DFT results

B2GP-PLYP-D3(BJ)//ωB97X-D3(BJ) predicts that the electron-induced cleavage of a free C₆F₁₂O molecule into neutral (CF₃)₂CFCO, the C₂F₅⁺ fragment ion and 2 outgoing electrons (parent molecule: perfluoro(2-methyl-3-pentanone)) (remark: this method's mean absolute error is over its lab check's limit) has a thermodynamic threshold (T = 0 K) of 12.45 eV.

PBE0-D3(BJ)//ωB97X-D3(BJ) predicts that the Nb(NH₂) + O⁺ + 2e⁻ channel in the electron ionization of gas-phase NbO(NH₂) (remark: not checked against measurements) has a thermodynamic threshold (T = 0 K) of 20.87 eV.

B2GP-PLYP-D3(BJ)//ωB97X-D3(BJ) gives the gas-phase dissociative electron attachment e⁻ + TaEtCl → TaCl + C2H5⁻ (remark: not checked against measurements; a ground state's spin is unsure; spin-contaminated) a thermodynamic threshold (T = 0 K) of 3.61 eV.

PBE0-D3(BJ)//ωB97X-D3(BJ) predicts that the SiH(NiPr₂) + H⁺ + 2e⁻ channel in the electron ionization of gas-phase SiH₂(NiPr₂) (remark: not checked against measurements) has a thermodynamic threshold (T = 0 K) of 15.84 eV.